Computed values

LAK run on Sr8IrRu3 in Pm-3m, #221 (remark: doubtful: it includes the strain energy of another functional's geometry) finished: energy of mixing from Sr2Ir and Sr2Ru in the Fm-3m structure = -11.39 meV/atom
LDA run on Sr4IrRu in P4/mmm, #123 (remark: doubtful: it includes the strain energy of another functional's geometry) finished: energy of mixing from Sr2Ir and Sr2Ru in the Fm-3m structure = -4.894 meV/atom